Calculations on a polar tetragonal (P4mm) BaTiO3(001) slab between the (001) faces of two short-circuited aluminum electrodes (17 cation planes thick, ending in TiO2, fcc Al strained to fit the film, abrupt single-domain model) with r2SCAN+rVV10 (remark: not checked against measurements; carriers spilled into the film in r2SCAN+rVV10, so barriers and fields reflect a pinned band edge, not the interface) yield a zero-field P⊥ of the film-center structure of 29.7 μC cm⁻² and an electric displacement field at the center of the film of 29.7 μC cm⁻².

With r2SCAN+rVV10, we obtain for a polar tetragonal (P4mm) BaTiO3(001) slab between the (001) faces of two short-circuited palladium electrodes (16 cation planes thick, ending in TiO2 below and BaO above, fcc Pd strained to fit the film, abrupt single-domain model, polarized toward the top interface) (remark: not checked against measurements) a zero-field P⊥ of the film-center structure of 35.6 μC cm⁻², an electric displacement field at the center of the film of 35.8 μC cm⁻², a strain normal to the interface at the film's mid-thickness, taking bulk with the same in-plane lattice as zero of 0.2 % and a mean cation–anion relative polar displacement along the plane normal in the bulk of 0.14 angstrom.

With r2SCAN+rVV10, we obtain for a shorted capacitor of polar (Pca21) HfO2 (111) between Rh(111) electrodes (6 cation planes thick, fcc Rh strained to fit the film, abrupt single-domain model, polarization counted from cubic fluorite) (remark: not checked against measurements) a zero-field OOP polarization of the mid-film geometry (ref. cubic fluorite) of 33.2 μC cm⁻², an electric displacement field at the center of the film of 33.5 μC cm⁻², a strain normal to the interface at the film's mid-thickness, taking bulk with the same in-plane lattice as zero of 0.1 % and a mean cation–anion relative polar displacement along the plane normal in the bulk of 0.17 angstrom.

Calculations on a polar Pca2_1 Hf0.5Zr0.5O2(001) slab between the O faces of two RuO2(100) electrodes shorted together (4 cation planes thick, ordered alloy, rutile RuO2 strained to fit the film, abrupt single-domain model, polarization counted from cubic fluorite, polarity named as it started) with r2SCAN+rVV10 (remark: not checked against measurements; rough, as the film has no bulk-like middle; the film distorted out of its phase) yield a zero-field OOP polarization of the mid-film geometry (ref. cubic fluorite) of 5.7 μC cm⁻² and a strain normal to the interface at the film's mid-thickness, taking bulk with the same in-plane lattice as zero of 1.3 %.

With r2SCAN+rVV10, we obtain for a short-circuited MoN(0001)/GaN(0001)/MoN(0001) capacitor with a wurtzite film and N-terminated electrodes (8 cation planes thick, NiAs-type MoN strained to fit the film, abrupt single-domain model) (remark: not checked against measurements; an electrode reconstructed; carriers spilled into the film in r2SCAN+rVV10, so barriers and fields reflect a pinned band edge, not the interface) a zero-field surface-normal polarization of the local structure at mid-thickness (layered hexagonal P6₃/mmc phase taken as P = 0) of 139.2 μC cm⁻² and an electric displacement field at the center of the film of 146.1 μC cm⁻².

With r2SCAN+rVV10, we obtain for the short-circuited TiN(111)/wz-AlN(0001)/TiN(111) heterostructure with each electrode terminated by its Ti plane (6 cation planes thick, rock-salt TiN strained to fit the film, abrupt single-domain model) (remark: not checked against measurements; the film is so thin that its interfaces distort its middle) a zero-field surface-normal polarization of the local structure at mid-thickness (layered hexagonal P6₃/mmc phase taken as P = 0) of 136.3 μC cm⁻² and a strain normal to the interface at the film's mid-thickness, taking bulk with the same in-plane lattice as zero of 0.1 %.

With r2SCAN+rVV10, we obtain for a polar tetragonal (P4mm) BaTiO3(001) slab between the (001) faces of two short-circuited gold electrodes (16 cation planes thick, ending in TiO2 below and BaO above, fcc Au strained to fit the film, abrupt single-domain model, polarized toward the top interface) (remark: not checked against measurements; a band edge is near the Fermi level in r2SCAN+rVV10, so carriers may spill into the film) a zero-field P⊥ of the film-center structure of 35.3 μC cm⁻².

With r2SCAN+rVV10, we obtain for a polar tetragonal (P4mm) PbTiO3(001) slab between the (001) faces of two short-circuited platinum electrodes (17 cation planes thick, ending in PbO, fcc Pt strained to fit the film, abrupt single-domain model, with Sr in place of all the outermost cations at its top interface, polarized toward the top interface) (remark: not checked against measurements; carriers spilled into the film in r2SCAN+rVV10, so barriers and fields reflect a pinned band edge, not the interface) a zero-field P⊥ of the film-center structure of 66.1 μC cm⁻² and an electric displacement field at the center of the film of 63.4 μC cm⁻².